PBEsol on r2SCAN geometries gives Ta solute in RuAl (space group Pm-3m) (Δμ<sub>i</sub> ≤ 0 and vacancy E<sub>f</sub> ≥ 0 as the only bounds on the rich limits, no limits from other compounds) (remark: the same calculation in r2SCAN missed its lab check; this route is in doubt) a Q (V_Ru mechanism, equilibrium, Ru-rich, from the most stable site) of 6.29 eV, an equilibrium activation energy Q for diffusion via Al vacancies in the Ru-rich limit, measured from its lowest-energy site of 6.64 eV, an equilibrium activation energy Q for diffusion via Ru vacancies in the Al-rich limit, measured from its lowest-energy site of 2.65 eV and a Q (V_Al mechanism, equilibrium, Al-rich, from the most stable site) of 8.01 eV. RPBE on r2SCAN geometries gives Mo solute in RuTi (space group Pm-3m) (Δμ<sub>i</sub> ≤ 0 and vacancy E<sub>f</sub> ≥ 0 as the only bounds on the rich limits, no limits from other compounds) (remark: the same calculation in r2SCAN missed its lab check; this route is in doubt) a Q (V_Ru mechanism, equilibrium, Ru-rich, from the most stable site) of 7.01 eV and an equilibrium activation energy Q for diffusion via Ru vacancies in the Ti-rich limit, measured from its lowest-energy site of 5.03 eV.